Ca2SnI3 (space group P3m1)
functional: r²SCAN+rVV10
remark: the crystal is unstable
energy to give off solid I: 2.00 eV per I atom